Computed values

Within ωB97M-V/SMD//B3LYP-D4 with no outer waters, [Cu(C6H4O2)(OH)(H2O)]⁻(aq) (square planar, doublet, ligand bound by 2 phenolic O; ligand, in any protonation state: catecholate) is found to have a lowest Wiberg bond order from Cu to the ligand's phenolic O of 0.24, a highest Wiberg bond order from Cu to the ligand's phenolic O of 0.27, a Cu–OH Wiberg bond index of 0.29 and a copper–water Wiberg bond order (WBO) of 0.14. Within RPBE//rev-vdW-DF2, the Langmuir–Hinshelwood step SiF* + H* → HF* + Si* on Si-terminated TaSi2(10-12) is found to have an ETS − EIS, with the reactants adsorbed separately as the initial state of 2.09 eV. interstitial H in a stack of amorphous HfO2 and amorphous SiO2 between TiN(001) electrodes with 1.7 more O per nm² (10.9 Å from the electrode's outer plane at interface 1 (with the amorphous HfO2) and 1.4 Å from the boundary between the oxides, in the amorphous HfO2, 8.6×10¹³ per cm²) was studied in LAK (remark: one site in one model; the charge is unsure), where its equilibrium defect charge state at the electrode's Fermi level equals -1 e. the gas-phase dissociative ionization e⁻ + TeHBr → TeH⁺ + Br + 2 e⁻ was studied in CCSD(T)//ωB97X-D3(BJ) (remark: not checked against measurements), where its minimum energy thermochemically required for the reaction at 0 K equals 10.98 eV. oxygen vacancy, low-density amorphous InGaZnO4, 5.53 g/cc (168-atom cell, configuration 7, Fermi energy at the conduction band edge, ½O2 reference) was studied in hybrid DFT (HSE06) (remark: a learned potential made the glass; not checked against measurements), where its combined formation (lowest) and long-range migration energy, E_f + Eb, in the +2 charge state equals 4.00 eV. Within ωB97X-D3(BJ), the gas-phase abstraction CuCl + H → Cu + HCl is found to have a reacting Cu-Cl bond length in reactant 1 of 2.08 angstrom, a Cu–Cl Mayer bond order in the first reactant (reacting bond) of 0.94 and a Cu partial charge in the first reactant (Hirshfeld scheme) of 0.42 e. Within r2SCAN+rVV10, wurtzite AlN alloyed with Mg and Zr at 16.7% and 16.7% of the cation sites, respectively (zero stress, one Al32Mg8Zr8N48 special quasirandom structure (SQS)) (remark: this method missed its lab check) is found to have an εxx^∞ (x ⊥ c) of 4.93 and an ε∞ (E ∥ c) of 5.15. AlMe3 adsorbed on bare MgO(100) (coverage 0.71 per nm², intact) was studied in RPBE-D3//r2SCAN+rVV10 (remark: not checked against measurements), where its adsorption energy with respect to half a free trimethylaluminium dimer equals -1.56 eV. a rearranged form of α-cristobalite SiO2(101) with NH2, after replacing 1.2 NH2 per nm² by Cl (1.63 nm² cell) was studied in RPBE//r2SCAN+rVV10 (remark: the surface is metastable, as it has a lower form), where its change in the vacuum level from the unmodified surface, with potentials aligned deep in the slab equals 0.65 eV. Within HSE06 ΔSCF on r2SCAN+rVV10 geometries, an O atom (in C7H5CoO2; bonded to C) of reacted CoCp(CO)2 (inserted into a surface Si-Si bond) on fluorine-passivated Si(100)-2×1 surface with a single F on every dimer atom (0.85 nm⁻² coverage) (remark: its lab check passed, but had no case like this; other products may be lower) is found to have a BE(O 1s) relative to E_vac of the surface prior to adsorption (single-line experimental calibration) of 538.85 eV. an intermediate of the gas-phase silylation Rh(cod)Cp + SiH4 → Rh(SiH3)(cod) + CpH (singlet, whose only reacting bonds are the old Rh-C and the new Rh-Si; cod: 1,5-cyclooctadiene) was studied in r2SCAN-D4//ωB97X-D3(BJ) (remark: not checked against measurements), where its enthalpy change from the free reactants at 298 K equals 64.2 kJ/mol. Within r2SCAN on HSE06 geometries, substitutional In on the Hf site in monoclinic hafnium oxide (charge +1, spin 1, about C1 symmetry, nucleus: Hf with 7 O at 2.04 to 2.20 Å, 2.14 Å from the atom with the most spin) (remark: a lower, rearranged state exists) is found to have a local spin population from Voronoi analysis of -0.016 electrons. Hf1 Ni2 Si2 (I4/mmm) was studied in r2SCAN + Boltzmann transport (remark: this method missed its lab check), where its electrical resistivity due to phonon scattering at 295 K, current along a equals 15.3 uOhm cm, its electrical resistivity due to phonon scattering at 295 K, current along c equals 8.27 uOhm cm and its direction-averaged phonon-limited resistivity at 295 K equals 11.9 uOhm cm. A surface Cu atom (bonded to 9 Cu, and to O of the adsorbate; 0.1 Å above the adsorbate-free surface's top heavy atom) beside intact adsorbed benzaldehyde on clean Cu(111) surface (1.14 nm⁻² coverage) was studied in r2SCAN ΔSCF on r2SCAN+rVV10 geometries (remark: its lab check passed, but had no case like this), where its binding energy of the Cu 2p3/2 photoemission line (zero at the Fermi level, calibrated using one measured line) equals 932.52 eV, its Cu 2p3/2 CLS relative to the substrate component equals -0.28 eV, its ΔBE_initial(Cu 2p3/2) vs. substrate peak equals -0.17 eV and its relaxation contribution to the Cu 2p3/2 chemical shift with respect to the substrate peak equals -0.11 eV. Within RPBE//rev-vdW-DF2, Al(CH3)ClF adsorbate on Al3Ta(110), Al-terminated (remark: the same calculation in rev-vdW-DF2 missed its lab check) is found to have a chemisorption or physisorption energy (negative if bound) of -1.29 eV and a ΔEf (vs. Al(s), CH4(g), HCl(g), HF(g), H2(g)) of -2.94 eV. Within LDA on r2SCAN+rVV10 geometries, an m-Hf0.5Zr0.5O2 (111) slab in vacuum (P21/c, 5 cation layers) (hafnium and zirconium occupying alternate planes, 5 H2O added to each face of the 49 Å² cell) (remark: not checked against measurements) is found to have an energy with respect to the bulk monoclinic (P21/c) phase and isolated H2O at 0 K of -291.1 meV per cation. C segregated at the Σ5 (310)[001] symmetric tilt grain boundary in bcc Mo (solute concentration at the boundary of 1 atom/0.78 nm²) was studied in DFT (PBEsol) (remark: the same calculation in r2SCAN missed its lab check), where its solute binding energy at the most stable site relative to an interstitial site in bulk Mo, negative if bound equals -2.36 eV. Within detailed balance with unit sticking on RPBE//rev-vdW-DF2, Al(N(CH3)2)2(CH3) adsorbed on Al-terminated γ-TiAl(110) (remark: the same calculation in rev-vdW-DF2 missed its lab check on binding energies) is found to have a common logarithm of the desorption rate coefficient k_des in s⁻¹ at 200 °C of 8.6, a common logarithm of the desorption rate coefficient k_des in s⁻¹ at 300 °C of 10.7 and a common logarithm of the desorption rate coefficient k_des in s⁻¹ at 400 °C of 12.1. the gas-phase dissociative ionization e⁻ + ZnMe(NSi2H6) → ZnMe + NSi2H6⁺ (rearranged) + 2 e⁻ was studied in ωB97M-V//ωB97X-D3(BJ) (remark: not checked against measurements), where its minimum energy thermochemically required for the reaction at 0 K equals 9.81 eV. Within DFT (r2SCAN), the H–O complex (H_i–O_i) in beta-silicon nitride (charge-state-specific ground-state geometry) (remark: not checked against measurements) is found to have an Ω_rel for q = +1 with EF at the valence-band maximum of 3.4 Å^3, an Ω_rel for q = +1 with EF at the conduction-band minimum of 5.7 Å^3, a strain derivative of the defect formation energy, dE_f/dε, for biaxial tension in the (001) plane, q = +1, EF at the VBM of -110 meV/%, a lowest slope of formation energy vs. tensile strain among defect orientations, uniaxial stress along [100], charge +1, Fermi level at the valence band maximum of -71 meV/% and a formation energy change per unit tensile strain under [100] uniaxial stress, highest value over orientations, q = +1, EF at the valence band maximum of -2 meV/%. Within r2SCAN+rVV10, a free-standing (10-10) film of 5 cation layers cut from wurtzite (P63mc) AlN (bare) (remark: not checked against measurements; the k-mesh can miss a band edge) is found to have an Eea relative to the bulk conduction-band edge (mean of both sides) of 1.49 eV. Within r2SCAN + harmonic transition-state theory, an O vacancy near the interface of amorphous HfO2 on amorphous In3GaZn2O8 (1.4 Å into the amorphous HfO2 from interface 2, total charge 0, reaction: the O vacancy + H2 → 2 H on its cations) (remark: one path at one site in one model; the H2 is bound to the site; the start is hardly a minimum; only H's modes are counted, with one too many at the saddle; no tunnelling; not checked against measurements) is found to have a H/D KIE for the forward step at 125 °C of 1.4 and a H/D KIE for the forward step at 400 °C of 1.2. Within r2SCAN-D4/SMD//B3LYP-D4, the aqueous cleavage of the Si-O bond of Si(OH)2F-OSiH3 (a cluster model of SiO2) by HF2⁻ with NH4⁺ (3 further explicit waters, etchant at 1 mol/L, its parts already together, associative path) (remark: this method missed its lab check) is found to have a Gibbs free energy of the reactant complex relative to the separated reactants at 25 °C of -1.5 kJ/mol, a ΔG_TS1 referenced to the separate reactants (Si–F bond making and H transfer, T = 25 °C) of 26.9 kJ/mol, a free energy ΔG of the reaction intermediate referenced to infinitely separated reactants (adduct, 25 °C) of 7.7 kJ/mol, a ΔG(separated reactants → TS2) for Si–O bond cleavage with transfer of hydrogen at 25 °C of 34.5 kJ/mol and a G_rel of the product complex (25 °C, reference: infinitely separated reactants) of -5.0 kJ/mol. H2O + SiH(OH)(SiH3)(OSiH3) → Si(OH)2(SiH3)(OSiH3) + H2 (in water) (undissociated species, c = 1 mol/L, pure H2O as implicit solvent only) was studied in DLPNO-CCSD(T)/CBS//B3LYP-D4 plus ωB97M-V/SMD solvation (remark: checked against only a few measurements), where its ΔG_rxn at 25 °C equals -90.9 kJ/mol.